Simulation summary

| formula | symmetry | theory | spacing between the uppermost valence band and the next one of like spin [eV] | magnitude of the VBM offset between spin channels [eV] |
|---|---|---|---|---|
| MgFeF₄ | P1̄ | r2SCAN+U | 1.96 | 0.35 |